Computed values

breaking of the Sc-O bond in a cluster model of Sc₂O₃, Sc(OH)F(H₂O)-OSc(OH)₂(H₂O), on reaction with H₃PO₄ in the aqueous phase, explicit solvation by 3 further H2O, 1 mol dm⁻³ etchant, mechanism in which the metal first coordinates the new ligand by LC-ωPBE-D3(BJ)/SMD//B3LYP-D4 (remark: this method missed its lab check; the change with temperature is unreliable; the metal has fewer neighbors than in many solids, so may react far more easily than its film; the metal may hold too few waters; ωB97M-V's barriers on metals are below measured ones; forms with a further bridge, which can be much lower, were left out) -> common logarithm of the transition-state theory (TST) rate per bond per second in 1 molar etchant at 80 °C 5.3, common logarithm of the transition-state theory (TST) rate per bond per second in 1 molar etchant at 160 °C 6.5